Computed values

- rhombohedral Nb2Ti2C3N(11-20) in R-3m, No. 166, thickness t = 7.7 Å: optB88-vdW electron work function 4.0 eV
- hexagonal Au3Mn(0001) in P63/mmc, No. 194, thickness t = 11.7 Å: rev-vdW-DF2 (remark: not the ground state) electron work function 5.1 eV
- rhombohedral ZnYPS in R-3m, No. 166, two-dimensional (2D) nanosheet, 2L: HSE06+D3 cleaving energy 0.2 J/m^2
- orthorhombic SnGe2Se2Te(110) in Cmc21, No. 36, thickness t = 17.1 Å: TPSS valence band maximum below the vacuum level 4.5 eV
- trigonal BiCdKCl6(11-20) in P312, No. 149, thickness t = 3.5 Å: MACE-MPA-0 (machine-learned potential) γ_surf 0.2 J/m^2
- tetragonal NbTl2CsTe4(001) in I-42m, No. 121, thickness t = 18.0 Å: DFT-PBEsol theoretical band gap Eg 1.5 eV
- BaAg2SnS2Se2 in C2, I substituting for Se, 1 in 8: DFT-PBEsol theoretical maximum gap around the Fermi energy 0.282 eV, theoretical HOMO-LUMO energy gap ΔEHL 0.000 eV
- Heusler InPd2Mn(110), thickness t = 8.9 Å: DFT-HSE06 density of states N(E) averaged over approximately EF ± 0.2 eV 0.344 states/eV per atom, largest atomic spin magnetic moment 4.608 μ_B
- tetragonal Pd2LuSi2 in I4/mmm, No. 139: r2SCAN+SOC density of states N(E) averaged over approximately EF ± 0.4 eV 0.453 states/eV per atom
- monoclinic AlCuCo(100) in P21/m, No. 11, thickness t = 15.4 Å: DFT-HSE06 magnetization M 0.6 μB/atom
- monoclinic Cr2Ag2O7 in C2/m, No. 12, Pb replacing Ag, 1 out of 6: DFT-r2SCAN lattice parameter a 7.336 angstrom, length of lattice vector b 9.113 angstrom, lattice parameter c 4.885 angstrom, ⟨d⟩ from the doped site to its 6 NNs 2.512 angstrom, relative change in volume per atom 1.144 %
- monoclinic Zn6Mg2Cs2As3P3 in C2, No. 5: mBJ theoretical band gap Eg 1.2 eV
- monoclinic Ga6P5As in C2, No. 5: PET-OMAD-S (machine-learned potential) G_Hill 43.80 GPa, Young's modulus E in the Hill approximation 110.1 GPa, isotropic Poisson ratio (VRH) 0.256, calculated Vickers hardness (empirical relation) 6.614 GPa, longitudinal sound velocity vl (polycrystalline) 5.529 km/s, transverse elastic wave velocity in the polycrystal 3.165 km/s
- Ti2N2S in Cmc21, (010) surface, 5.9 Å film: DFT-HSE06 theoretical smallest direct gap 2.845 eV
- tetragonal Bi2SnMg(110) in I-42d, No. 122, thickness t = 7.1 Å: PBEsol+D3(BJ) CBM depth below vacuum 4.3 eV
- HfGe5N8 in R-3m, O substituting for N (next to 4 Ge), 1 in 16: DFT (LDA) (remark: doubtful: it includes the strain energy of another functional's geometry) substitution energy -1.5 eV
- rhombohedral InAgSe2 in R-3m, No. 166, Bi replacing Se, 12.5% Bi substitution: DFT-PBEsol density of states N(E) averaged over approximately EF ± 0.4 eV 0.336 states/eV per atom
- tetragonal InFeHf2(110) in P4/mmm, No. 123, thickness t = 6.4 Å: DFT-r2SCAN (remark: doubtful) density of states N(E) averaged over approximately EF ± 0.2 eV 0.876 states/eV per atom
- lacunar spinel GaV4Se8(001) in F-43m, No. 216, thickness t = 10.0 Å: DFT-r2SCAN (remark: doubtful: the cells may differ in a second way, such as a distortion that only some of them made, so their differences needn't come from the stated change) CBM depth below vacuum 5.1 eV
- monoclinic Sn2TeSeO10 in C2, No. 5: B3PW91 theoretical band gap Eg 3.4 eV
- chalcopyrite ZnGeAs2 in I-42d, Se substituting for Ge, 1 in 8: DFT-PBEsol substitution energy 1.6 eV
- NaBC in P-6m2, Ga substituting for B, 1 in 12: MS-PBEl (remark: doubtful: it includes the strain energy of another functional's geometry) substitution energy 2.7 eV
- orthorhombic Rh2Mo(100) in Pnma, No. 62, thickness t = 9.4 Å: r2SCAN+D3(BJ) density of states N(E) averaged over approximately EF ± 0.2 eV 0.948 states/eV per atom
- Ru3CuAl2 in P-3m1, (10-10) surface, 14.5 Å film: PET-OMat-S (machine-learned potential) γ_surf 2.1 J/m^2